{"formula": "SnTi3O8", "sg": "#71", "xc": "HSE06", "magnetization M [μ_B/atom]": 0.0}
{"formula": "Cu3AsSe4", "sg": "Pmn21", "xc": "r2SCAN+rVV10", "magnetization M [μ_B/atom]": 0.0}
{"formula": "cooperite (PtS)", "xc": "r²SCAN", "magnetization M [μ_B/atom]": 0.0}
{"formula": "Ir3Te8", "sg": "#148", "xc": "r2SCAN+rVV10", "magnetization M [μ_B/atom]": 0.0}
{"formula": "SrYGa3O7", "sg": "Cmm2", "xc": "r2SCAN+rVV10", "magnetization M [μ_B/atom]": 0.0}
{"formula": "LaZrPt", "sg": "P4/nmm", "xc": "r2SCAN+D4", "magnetization M [μ_B/atom]": 0.0}
{"formula": "AuRb2I4", "sg": "#55", "xc": "r²SCAN", "magnetization M [μ_B/atom]": 0.0}
{"formula": "Sc3SbS2", "sg": "#15", "xc": "r²SCAN", "magnetization M [μ_B/atom]": 0.0}
{"formula": "Zr4CN", "sg": "#109", "xc": "r²SCAN", "magnetization M [μ_B/atom]": 0.0}
{"formula": "CaAsP2", "sg": "#2", "xc": "HSE06", "magnetization M [μ_B/atom]": 0.0}
{"formula": "PuNi2Ge2", "sg": "I4/mmm", "xc": "r²SCAN", "magnetization M [μ_B/atom]": 0.0}
{"formula": "B4 MgSe", "xc": "HSE06", "magnetization M [μ_B/atom]": 0.0}
{"formula": "Tm2Ni2Sn", "sg": "P4/mbm", "xc": "r²SCAN", "remark": "4f moments left out", "magnetization M [μ_B/atom]": 0.0}
{"formula": "NbS2BrCl", "sg": "#2", "xc": "r2SCAN+rVV10", "magnetization M [μ_B/atom]": 0.0}
{"formula": "monoclinic TaS3", "sg": "P21/m", "xc": "r2SCAN+rVV10", "magnetization M [μ_B/atom]": 0.0}
{"formula": "RbScSnO4", "sg": "Pm", "xc": "HSE06", "magnetization M [μ_B/atom]": 0.0}
{"formula": "Ca6Al7O16", "sg": "I-43d", "xc": "r2SCAN+rVV10", "magnetization M [μ_B/atom]": 0.0}
{"formula": "Sn2Cd2AsP3", "sg": "#5", "xc": "r2SCAN+rVV10", "magnetization M [μ_B/atom]": 0.0}
{"formula": "SrZn2As2", "sg": "P-3m1", "xc": "r²SCAN", "magnetization M [μ_B/atom]": 0.0}
{"formula": "Ni6WV", "sg": "#25", "xc": "r²SCAN", "remark": "the magnetic order is undecided", "magnetization M [μ_B/atom]": 0.0}
{"formula": "LaBi2O4I", "sg": "P4/mmm", "xc": "HSE06", "magnetization M [μ_B/atom]": 0.0}
{"formula": "PdLi2H2", "sg": "#139", "xc": "r2SCAN+rVV10", "magnetization M [μ_B/atom]": 0.0}
{"formula": "InZnAsTe", "sg": "#160", "xc": "r²SCAN", "magnetization M [μ_B/atom]": 0.0}
{"formula": "Rh3LaB2", "sg": "#191", "xc": "r²SCAN", "magnetization M [μ_B/atom]": 0.0}